Computed values

Crystal; Space group; Case; Functional; Remark; Result
alpha-sodium metavanadate; C2/c; conduction electrons; r2SCAN with spin–orbit coupling; The electrons are so heavy that they may hop rather than move in bands, which the calculation assumes; "thermoelectric power at 900 K and a carrier density of 1e+18 cm⁻³ -913 μV/K; thermoelectric power at 900 K and a carrier density of 1e+19 cm⁻³ -714 μV/K; thermoelectric power at 900 K and a carrier density of 1e+20 cm⁻³ -516 μV/K; thermoelectric power at 900 K and a carrier density of 1e+21 cm⁻³ -316 μV/K"
pyrochlore-type Pd₂In₂O₇; -; conduction electrons; HSE06 with spin–orbit coupling; -; "thermoelectric power at 900 K and a carrier density of 1e+18 cm⁻³ -867 μV/K; thermoelectric power at 900 K and a carrier density of 1e+19 cm⁻³ -668 μV/K; thermoelectric power at 900 K and a carrier density of 1e+20 cm⁻³ -470 μV/K; thermoelectric power at 900 K and a carrier density of 1e+21 cm⁻³ -273 μV/K"
InTaO₃ (indium tantalum oxide); C2/m; conduction electrons; r2SCAN with spin–orbit coupling; -; "thermoelectric power at 900 K and a carrier density of 1e+18 cm⁻³ -668 μV/K; thermoelectric power at 900 K and a carrier density of 1e+19 cm⁻³ -470 μV/K; thermoelectric power at 900 K and a carrier density of 1e+20 cm⁻³ -277 μV/K; thermoelectric power at 900 K and a carrier density of 1e+21 cm⁻³ -112 μV/K"
BaAg2SiTe3Se; P1; holes; HSE06 with spin–orbit coupling; -; "thermoelectric power at 900 K and a carrier density of 1e+18 cm⁻³ 242 μV/K; thermoelectric power at 900 K and a carrier density of 1e+19 cm⁻³ 291 μV/K; thermoelectric power at 900 K and a carrier density of 1e+20 cm⁻³ 126 μV/K"
magnesium tetrafluoroborate; C2/m; conduction electrons; HSE06 with spin–orbit coupling; -; "thermoelectric power at 900 K and a carrier density of 1e+18 cm⁻³ -577 μV/K; thermoelectric power at 900 K and a carrier density of 1e+19 cm⁻³ -379 μV/K; thermoelectric power at 900 K and a carrier density of 1e+20 cm⁻³ -191 μV/K"
CsTmS2; R-3m; electrons; r2SCAN with spin–orbit coupling; -; "thermoelectric power at 900 K and a carrier density of 1e+18 cm⁻³ -653 μV/K; thermoelectric power at 900 K and a carrier density of 1e+19 cm⁻³ -455 μV/K; thermoelectric power at 900 K and a carrier density of 1e+20 cm⁻³ -261 μV/K; thermoelectric power at 900 K and a carrier density of 1e+21 cm⁻³ -98 μV/K"
indium bismuthide; P4/nmm; hole-type charge carriers; r2SCAN with spin–orbit coupling; The undoped crystal's own electrons and holes change the coefficient by 10 μV/K or more up to 10²⁰ per cm³ at 300 K, up to 10²¹ at 600 K and up to 10²¹ at 900 K, and the second set's often at heavier doping and lower temperature too. Those values hang on the overlap, and on giving electrons and holes the same relaxation time. r2SCAN can close a real gap. HSE06 gives these bands no gap; "thermoelectric power at 900 K and a carrier density of 1e+18 cm⁻³ 37 μV/K; thermoelectric power at 900 K and a carrier density of 1e+19 cm⁻³ 38 μV/K; thermoelectric power at 900 K and a carrier density of 1e+20 cm⁻³ 46 μV/K; thermoelectric power at 900 K and a carrier density of 1e+21 cm⁻³ 63 μV/K"
alpha-yttrium disilicate; -; hole-type charge carriers; HSE06 with spin–orbit coupling; The holes are so heavy that they may hop rather than move in bands, which the calculation assumes; "thermoelectric power at 900 K and a carrier density of 1e+18 cm⁻³ 794 μV/K; thermoelectric power at 900 K and a carrier density of 1e+19 cm⁻³ 596 μV/K; thermoelectric power at 900 K and a carrier density of 1e+20 cm⁻³ 397 μV/K; thermoelectric power at 900 K and a carrier density of 1e+21 cm⁻³ 199 μV/K"
ordered CdTe₀.₅Se₀.₅; R3m; hole-type charge carriers; r2SCAN with spin–orbit coupling; The undoped crystal's own electrons and holes change the coefficient by 10 μV/K or more up to 10¹⁸ per cm³ at 600 K and up to 10¹⁹ at 900 K, and the second set's often at heavier doping and lower temperature too. Those values, of which some even have their sign reversed, hang on the gap, and on giving electrons and holes the same relaxation time. r2SCAN usually makes a gap too narrow. HSE06 gives these bands a gap of 0.77 eV; "thermoelectric power at 900 K and a carrier density of 1e+18 cm⁻³ -61 μV/K; thermoelectric power at 900 K and a carrier density of 1e+19 cm⁻³ 332 μV/K; thermoelectric power at 900 K and a carrier density of 1e+20 cm⁻³ 203 μV/K; thermoelectric power at 900 K and a carrier density of 1e+21 cm⁻³ 80 μV/K"
dysprosium oxytelluride; I4/mmm; conduction electrons; r2SCAN with spin–orbit coupling; The undoped crystal's own electrons and holes change the coefficient by 10 μV/K or more up to 10¹⁸ per cm³ at 900 K, and the second set's often at heavier doping and lower temperature too. Those values hang on the gap, and on giving electrons and holes the same relaxation time. r2SCAN usually makes a gap too narrow. In the DFT code and without spin-orbit coupling, HSE06 gives these bands a gap of 1.68 eV; "thermoelectric power at 900 K and a carrier density of 1e+18 cm⁻³ -699 μV/K; thermoelectric power at 900 K and a carrier density of 1e+19 cm⁻³ -524 μV/K; thermoelectric power at 900 K and a carrier density of 1e+20 cm⁻³ -325 μV/K; thermoelectric power at 900 K and a carrier density of 1e+21 cm⁻³ -126 μV/K"
thallium cadmium chloride; Pnma; conduction electrons; HSE06 with spin–orbit coupling; -; "thermoelectric power at 900 K and a carrier density of 1e+18 cm⁻³ -635 μV/K; thermoelectric power at 900 K and a carrier density of 1e+19 cm⁻³ -436 μV/K; thermoelectric power at 900 K and a carrier density of 1e+20 cm⁻³ -239 μV/K; thermoelectric power at 900 K and a carrier density of 1e+21 cm⁻³ -72 μV/K"
ZrPdGe (zirconium palladium germanide); Pnma; hole-type charge carriers; HSE06 with spin–orbit coupling; -; "thermoelectric power at 900 K and a carrier density of 1e+18 cm⁻³ -18 μV/K; thermoelectric power at 900 K and a carrier density of 1e+19 cm⁻³ -17 μV/K; thermoelectric power at 900 K and a carrier density of 1e+20 cm⁻³ -3 μV/K; thermoelectric power at 900 K and a carrier density of 1e+21 cm⁻³ 73 μV/K"
Ca₂VN₃ (calcium vanadium nitride); C2/c; conduction electrons; r2SCAN with spin–orbit coupling; -; "thermoelectric power at 900 K and a carrier density of 1e+18 cm⁻³ -764 μV/K; thermoelectric power at 900 K and a carrier density of 1e+19 cm⁻³ -566 μV/K; thermoelectric power at 900 K and a carrier density of 1e+20 cm⁻³ -368 μV/K; thermoelectric power at 900 K and a carrier density of 1e+21 cm⁻³ -174 μV/K"
tetragonal scheelite bismuth vanadate; -; hole-type charge carriers; r2SCAN with spin–orbit coupling; -; "thermoelectric power at 900 K and a carrier density of 1e+18 cm⁻³ 794 μV/K; thermoelectric power at 900 K and a carrier density of 1e+19 cm⁻³ 595 μV/K; thermoelectric power at 900 K and a carrier density of 1e+20 cm⁻³ 397 μV/K; thermoelectric power at 900 K and a carrier density of 1e+21 cm⁻³ 198 μV/K"
NbCoSn; F-43m; electrons; HSE06 with spin–orbit coupling; -; "thermoelectric power at 900 K and a carrier density of 1e+18 cm⁻³ -724 μV/K; thermoelectric power at 900 K and a carrier density of 1e+19 cm⁻³ -540 μV/K; thermoelectric power at 900 K and a carrier density of 1e+20 cm⁻³ -344 μV/K; thermoelectric power at 900 K and a carrier density of 1e+21 cm⁻³ -166 μV/K"
Ca(SCN)2·2H2O; Pnma; electrons; r2SCAN with spin–orbit coupling; -; "thermoelectric power at 900 K and a carrier density of 1e+18 cm⁻³ -798 μV/K; thermoelectric power at 900 K and a carrier density of 1e+19 cm⁻³ -599 μV/K; thermoelectric power at 900 K and a carrier density of 1e+20 cm⁻³ -401 μV/K; thermoelectric power at 900 K and a carrier density of 1e+21 cm⁻³ -207 μV/K"
Ba₃SeS₂; P3̄m1; conduction electrons; HSE06 with spin–orbit coupling; -; "thermoelectric power at 900 K and a carrier density of 1e+18 cm⁻³ -642 μV/K; thermoelectric power at 900 K and a carrier density of 1e+19 cm⁻³ -444 μV/K; thermoelectric power at 900 K and a carrier density of 1e+20 cm⁻³ -250 μV/K; thermoelectric power at 900 K and a carrier density of 1e+21 cm⁻³ -89 μV/K"
Ba₂Nb₂O₇ (barium niobium oxide); Cmc2₁; conduction electrons; r2SCAN with spin–orbit coupling; -; "thermoelectric power at 900 K and a carrier density of 1e+18 cm⁻³ -728 μV/K; thermoelectric power at 900 K and a carrier density of 1e+19 cm⁻³ -530 μV/K; thermoelectric power at 900 K and a carrier density of 1e+20 cm⁻³ -334 μV/K; thermoelectric power at 900 K and a carrier density of 1e+21 cm⁻³ -154 μV/K"
BaZn(CO₃)F₂; P6₃/m; conduction electrons; r2SCAN with spin–orbit coupling; -; "thermoelectric power at 900 K and a carrier density of 1e+18 cm⁻³ -567 μV/K; thermoelectric power at 900 K and a carrier density of 1e+19 cm⁻³ -371 μV/K; thermoelectric power at 900 K and a carrier density of 1e+20 cm⁻³ -189 μV/K; thermoelectric power at 900 K and a carrier density of 1e+21 cm⁻³ -88 μV/K"
half-Heusler YNiBi; -; hole-type charge carriers; HSE06 with spin–orbit coupling; -; "thermoelectric power at 900 K and a carrier density of 1e+18 cm⁻³ -14 μV/K; thermoelectric power at 900 K and a carrier density of 1e+19 cm⁻³ 12 μV/K; thermoelectric power at 900 K and a carrier density of 1e+20 cm⁻³ 125 μV/K"
La6UO12; R-3; holes; r2SCAN with spin–orbit coupling; The holes are so heavy that they may hop rather than move in bands, which the calculation assumes; "thermoelectric power at 900 K and a carrier density of 1e+18 cm⁻³ 854 μV/K; thermoelectric power at 900 K and a carrier density of 1e+19 cm⁻³ 655 μV/K; thermoelectric power at 900 K and a carrier density of 1e+20 cm⁻³ 456 μV/K; thermoelectric power at 900 K and a carrier density of 1e+21 cm⁻³ 256 μV/K"
Cs(NH₃)NH₂; Pnma; conduction electrons; HSE06 with spin–orbit coupling; -; "thermoelectric power at 900 K and a carrier density of 1e+18 cm⁻³ -528 μV/K; thermoelectric power at 900 K and a carrier density of 1e+19 cm⁻³ -332 μV/K; thermoelectric power at 900 K and a carrier density of 1e+20 cm⁻³ -151 μV/K"
α-quartz-type boron arsenate; -; hole-type charge carriers; HSE06 with spin–orbit coupling; The holes are so heavy that they may hop rather than move in bands, which the calculation assumes; "thermoelectric power at 900 K and a carrier density of 1e+18 cm⁻³ 884 μV/K; thermoelectric power at 900 K and a carrier density of 1e+19 cm⁻³ 686 μV/K; thermoelectric power at 900 K and a carrier density of 1e+20 cm⁻³ 487 μV/K; thermoelectric power at 900 K and a carrier density of 1e+21 cm⁻³ 288 μV/K"
ordered Sn₀.₂₅Ge₀.₇₅S; Pm; hole-type charge carriers; r2SCAN with spin–orbit coupling; The undoped crystal's own electrons and holes change the coefficient by 10 μV/K or more up to 10¹⁸ per cm³ at 900 K, and the second set's often at heavier doping and lower temperature too. Those values hang on the gap, and on giving electrons and holes the same relaxation time. r2SCAN usually makes a gap too narrow. HSE06 gives these bands a gap of 1.45 eV; "thermoelectric power at 900 K and a carrier density of 1e+18 cm⁻³ 689 μV/K; thermoelectric power at 900 K and a carrier density of 1e+19 cm⁻³ 533 μV/K; thermoelectric power at 900 K and a carrier density of 1e+20 cm⁻³ 336 μV/K; thermoelectric power at 900 K and a carrier density of 1e+21 cm⁻³ 148 μV/K"